Computed values

an adlayer of CH2CHCH2 on Si-terminated PtSi(011) (axes b < a < c), 1.58 nm² cell
functional: RPBE//rev-vdW-DF2
remark: not checked against measurements; the surface itself rearranges; a forced packing, past saturation
adlayer formation energy per adsorbate at 8.2/nm², with gaseous CH4 and H2 as reference states: 4.35 eV
adlayer formation energy per adsorbate at 8.9/nm², with gaseous CH4 and H2 as reference states: 4.68 eV

adlayer of ScCp on Al/Sc-terminated Al3Sc(111), slab area 2.03 × 10⁻¹⁴ cm² per cell
functional: rev-vdW-DF2
remark: not checked against measurements; the surface itself rearranges; at best metastable in rev-vdW-DF2
average formation energy per adsorbate at a coverage of 4.9 nm⁻², relative to bulk Sc and gas-phase CH4 and H2: 4.06 eV

an adlayer of hfac on Cu(111), 1.41 nm² cell, hfac: hexafluoroacetylacetonate
functional: r2SCAN+rVV10//rev-vdW-DF2
remark: not checked against measurements; a forced packing, past saturation
adlayer energy of formation normalised per adsorbate, 4.3 adsorbates per nm², reference gases H2O, CH4, HF and H2: 10.48 eV

adlayer of MoCp on Si-terminated hexagonal MoSi2(10-11), slab area 1.07 × 10⁻¹⁴ cm² per cell
functional: RPBE//rev-vdW-DF2
remark: not checked against measurements; the surface itself rearranges
average formation energy per adsorbate at a coverage of 4.7 nm⁻², relative to bulk Mo and gas-phase CH4 and H2: 6.87 eV

IrAl(110) (Al/Ir termination) with a cyclopentadienyl adlayer, slab area 1.02 × 10⁻¹⁴ cm² per cell
functional: optB88-vdW//rev-vdW-DF2
remark: not checked against measurements; lies above a mixture of thinner and denser layers in rev-vdW-DF2
adlayer formation energy per adsorbate at 2.9/nm², with gaseous CH4 and H2 as reference states: 5.04 eV

CoAl(110) slab with Al/Co termination and a CH3CH(CH2)CH3 adsorbate layer, slab area 0.91 × 10⁻¹⁴ cm² per cell
functional: RPBE//rev-vdW-DF2
remark: not checked against measurements
adlayer formation energy per adsorbate at 1.1/nm², with gaseous CH4 and H2 as reference states: 3.37 eV
adlayer formation energy per adsorbate at 2.2/nm², with gaseous CH4 and H2 as reference states: 3.39 eV
adlayer formation energy per adsorbate at 3.3/nm², with gaseous CH4 and H2 as reference states: 3.57 eV
adlayer formation energy per adsorbate at 4.4/nm², with gaseous CH4 and H2 as reference states: 3.74 eV
adlayer formation energy per adsorbate at 5.5/nm², with gaseous CH4 and H2 as reference states: 4.58 eV

B adlayer on the Ni(111) surface, slab area 0.85 × 10⁻¹⁴ cm² per cell
functional: RPBE//rev-vdW-DF2
remark: not checked against measurements
adlayer formation energy per adsorbate at 1.2/nm², with gaseous BH3 and H2 as reference states: -0.75 eV
adlayer formation energy per adsorbate at 23.6/nm², with gaseous BH3 and H2 as reference states: -0.83 eV

an adlayer of EtCp on Ru(10-15), 1.35 nm² cell
functional: rev-vdW-DF2
remark: not checked against measurements
adlayer formation energy per adsorbate at 0.7/nm², with gaseous CH4 and H2 as reference states: 4.26 eV
adlayer formation energy per adsorbate at 1.5/nm², with gaseous CH4 and H2 as reference states: 4.39 eV
adlayer formation energy per adsorbate at 2.2/nm², with gaseous CH4 and H2 as reference states: 4.49 eV
adlayer formation energy per adsorbate at 3.0/nm², with gaseous CH4 and H2 as reference states: 4.70 eV

rhodium (111) surface with adsorbed Al(CH3), slab area 1.01 × 10⁻¹⁴ cm² per cell
functional: optB88-vdW//rev-vdW-DF2
remark: not checked against measurements
average formation energy per adsorbate at a coverage of 1.0 nm⁻², relative to bulk Al and gas-phase CH4 and H2: -1.46 eV
average formation energy per adsorbate at a coverage of 4.0 nm⁻², relative to bulk Al and gas-phase CH4 and H2: -1.58 eV
average formation energy per adsorbate at a coverage of 6.0 nm⁻², relative to bulk Al and gas-phase CH4 and H2: -1.60 eV
average formation energy per adsorbate at a coverage of 7.0 nm⁻², relative to bulk Al and gas-phase CH4 and H2: -1.59 eV
average formation energy per adsorbate at a coverage of 7.9 nm⁻², relative to bulk Al and gas-phase CH4 and H2: -1.56 eV
average formation energy per adsorbate at a coverage of 8.9 nm⁻², relative to bulk Al and gas-phase CH4 and H2: -1.45 eV

adlayer of RuCp on Ru/Si-terminated CsCl-type RuSi(110), slab area 0.97 × 10⁻¹⁴ cm² per cell
functional: optB88-vdW//rev-vdW-DF2
remark: not checked against measurements
average formation energy per adsorbate at a coverage of 1.0 nm⁻², relative to bulk Ru and gas-phase CH4 and H2: 5.32 eV
average formation energy per adsorbate at a coverage of 3.1 nm⁻², relative to bulk Ru and gas-phase CH4 and H2: 5.29 eV
average formation energy per adsorbate at a coverage of 4.1 nm⁻², relative to bulk Ru and gas-phase CH4 and H2: 5.57 eV

molybdenum (321) surface with adsorbed CH3C, slab area 1.11 × 10⁻¹⁴ cm² per cell
functional: rev-vdW-DF2
adlayer formation energy per adsorbate at 9.9/nm², with gaseous CH4 and H2 as reference states: 1.33 eV
adlayer formation energy per adsorbate at 10.8/nm², with gaseous CH4 and H2 as reference states: 1.49 eV

an adlayer of atomic Al on Ir(111), 1.03 nm² cell
functional: optB88-vdW//rev-vdW-DF2
remark: not checked against measurements
E_form per adsorbate (mean, 13.6 nm⁻², μ_Al = bulk Al): -1.12 eV
E_form per adsorbate (mean, 15.5 nm⁻², μ_Al = bulk Al): -0.98 eV

an adlayer of SiH on Ni/Si-terminated NiSi(010) (axes b < a < c), 1.16 nm² cell
functional: r2SCAN+rVV10//rev-vdW-DF2
remark: not checked against measurements
adlayer formation energy per adsorbate at 0.9/nm², with gaseous SiH4 and H2 as reference states: -0.91 eV
adlayer formation energy per adsorbate at 6.9/nm², with gaseous SiH4 and H2 as reference states: -1.00 eV
adlayer formation energy per adsorbate at 13.9/nm², with gaseous SiH4 and H2 as reference states: -0.49 eV

adlayer of SiF on the Si-terminated (111) surface of CoSi2, slab area 1.12 × 10⁻¹⁴ cm² per cell
functional: optB88-vdW//rev-vdW-DF2
remark: not checked against measurements
adlayer energy of formation normalized per adsorbate, 11.7 adsorbates per nm², reference gases HF, SiH4 and H2: -1.33 eV

C49-TiSi2(021) slab (bulk axes a < c < b) with a layer of N adatoms on its Si-terminated surface, slab area 1.36 × 10⁻¹⁴ cm² per cell
functional: r2SCAN+rVV10//rev-vdW-DF2
remark: not checked against measurements; the surface itself rearranges; lies above a mixture of thinner and denser layers in rev-vdW-DF2; may be far too high, as forms that rebuild the surface were set aside
average formation energy per adsorbate at a coverage of 11.8 nm⁻², relative to gas-phase N2: -1.02 eV
average formation energy per adsorbate at a coverage of 14.7 nm⁻², relative to gas-phase N2: -1.04 eV

NH overlayer on the Al-terminated (110) face of γ-TiAl, slab area 1.37 × 10⁻¹⁴ cm² per cell
functional: rev-vdW-DF2
remark: not checked against measurements; the surface itself rearranges; lies above a mixture of thinner and denser layers in rev-vdW-DF2
adlayer formation energy per adsorbate at 11.0/nm², with gaseous NH3 and H2 as reference states: -0.89 eV

NiAl(110) slab with Al/Ni termination and an OH adsorbate layer, slab area 0.94 × 10⁻¹⁴ cm² per cell
functional: optB88-vdW//rev-vdW-DF2
remark: not checked against measurements; the surface itself rearranges; lies above a mixture of thinner and denser layers in rev-vdW-DF2
adlayer formation energy per adsorbate at 10.7/nm², with gaseous H2O and H2 as reference states: -1.00 eV

an adlayer of atomic F on Si-terminated IrSi(011) (axes b < a < c), 1.57 nm² cell
functional: RPBE//rev-vdW-DF2
remark: not checked against measurements; the surface itself rearranges; may be far too high, as forms that rebuild the surface were set aside
average formation energy per adsorbate at a coverage of 7.6 nm⁻², relative to gas-phase F2: -3.59 eV

an adlayer of SiF on Pt(111), 1.29 nm² cell
functional: optB88-vdW//rev-vdW-DF2
remark: the surface itself rearranges; may be far too high, as forms that rebuild the surface were set aside
adlayer energy of formation normalized per adsorbate, 7.8 adsorbates per nm², reference gases HF, SiH4 and H2: -3.05 eV

OH adlayer on the Sc/Si-terminated ScSi(010) surface (c < a < b), slab area 1.16 × 10⁻¹⁴ cm² per cell
functional: RPBE//rev-vdW-DF2
remark: not checked against measurements; the surface itself rearranges; may be far too high, as forms that rebuild the surface were set aside
adlayer formation energy per adsorbate at 14.6/nm², with gaseous H2O and H2 as reference states: -0.90 eV
adlayer formation energy per adsorbate at 15.5/nm², with gaseous H2O and H2 as reference states: -0.81 eV

an adlayer of TaCp on Al-terminated Al3Ta(110), 1.86 nm² cell
functional: rev-vdW-DF2
remark: not checked against measurements; lies above a mixture of thinner and denser layers in rev-vdW-DF2
average formation energy per adsorbate at a coverage of 1.6 nm⁻², relative to bulk Ta and gas-phase CH4 and H2: 4.75 eV
average formation energy per adsorbate at a coverage of 2.2 nm⁻², relative to bulk Ta and gas-phase CH4 and H2: 4.82 eV

adlayer of NH2 on the Si-terminated (110) surface of Mo3Si, slab area 1.35 × 10⁻¹⁴ cm² per cell
functional: optB88-vdW//rev-vdW-DF2
remark: not checked against measurements
adlayer formation energy per adsorbate at 0.7/nm², with gaseous NH3 and H2 as reference states: -0.88 eV
adlayer formation energy per adsorbate at 3.0/nm², with gaseous NH3 and H2 as reference states: -0.86 eV
adlayer formation energy per adsorbate at 4.4/nm², with gaseous NH3 and H2 as reference states: -0.79 eV
adlayer formation energy per adsorbate at 5.9/nm², with gaseous NH3 and H2 as reference states: -0.74 eV
adlayer formation energy per adsorbate at 8.9/nm², with gaseous NH3 and H2 as reference states: -0.60 eV
adlayer formation energy per adsorbate at 10.3/nm², with gaseous NH3 and H2 as reference states: -0.51 eV